{"compound": "TiRuO4", "space_group": "Cmmm", "method": "DFT (PBE)", "mean atomic volume [Å³/atom]": 10.8}
{"compound": "AlW2N", "space_group": "P63/mmc", "method": "DFT (r2SCAN)", "remark": "doubtful: it includes the strain energy of another functional's geometry", "E_f [eV atom⁻¹]": -0.06}